{"compound": "stannite copper zinc germanium selenide", "method": "HSE", "remark": "doubtful: it includes the strain energy of another functional's geometry", "E_form [eV/atom]": -0.49}
{"compound": "rhombohedral hafnium zirconium niobium nitride (Hf₂ZrNbN₃)", "space_group": "R3m, rhombohedral", "method": "PET-OMat-S (machine-learned potential)", "E_form [eV/atom]": -1.31}
{"compound": "orthorhombic lanthanum yttrium gold germanide (LaYAu₂Ge₂)", "space_group": "Imm2, orthorhombic", "method": "GGA-PBEsol", "E_form [eV/atom]": -0.87}
{"compound": "orthorhombic Cs₂RuF₂I₃Br", "space_group": "Fmm2, orthorhombic", "method": "HSE", "E_form [eV/atom]": -1.51}
{"compound": "TiO2(B)", "space_group": "C2/m", "method": "HSE", "E_form [eV/atom]": -3.26, "measured": "TiO2 (phase not stated): formation enthalpy -944.7 kJ/mol, or -3.264 eV/atom (298 K)"}
{"compound": "monoclinic magnesium lanthanum zirconium oxide (MgLa₂ZrO₆)", "space_group": "P2₁/c, monoclinic", "method": "r²SCAN", "E_form [eV/atom]": -3.60}
{"compound": "monoclinic Sc₃As₂Se", "space_group": "C2/c, monoclinic", "method": "HSE", "remark": "doubtful: it includes the strain energy of another functional's geometry", "E_form [eV/atom]": -1.72}
{"compound": "tetragonal zirconium iron silicide (Zr₂FeSi₂)", "space_group": "P4/mbm, tetragonal", "method": "GGA-PBEsol", "E_form [eV/atom]": -0.82}
{"compound": "tetragonal Y₅GeTe₄", "space_group": "I4/m, tetragonal", "method": "r2SCAN+rVV10", "E_form [eV/atom]": -1.56}
{"compound": "Mg2CdZn2S5", "space_group": "I-4m2", "method": "MACE-MPA-0 (machine-learned potential)", "E_form [eV/atom]": -1.01}
{"compound": "tetragonal ordered W₀.₅Mo₀.₅Ge₂", "space_group": "P4/mmm, tetragonal", "method": "vdW-DF3-opt1", "remark": "doubtful: it includes the strain energy of another functional's geometry", "E_form [eV/atom]": -0.07}
{"compound": "cubic barium tin bismuth oxide (Ba₂SnBiO₆)", "space_group": "Fm3̄m, cubic", "method": "MACE-MPA-0 (machine-learned potential)", "E_form [eV/atom]": -2.13}